When a freestanding sheet of W2Te3S is calculated with HSE06@PBE, the calculated band gap is 1.66 eV. When GeSSe (β) is measured, the density is 3.6 g/cm³ (phase obtained by shock compression). We ran PBE+D3(BJ) on GeSSe in P3m1 and found that its density is 4.886 g/cm³, its mean distance to the nearest neighbour is 2.490 Å, its lattice constant a is 3.502 Å, its lattice constant c is 17.64 Å and its mean distance from the Ge site to its 6 nearest neighbours is 2.495 Å.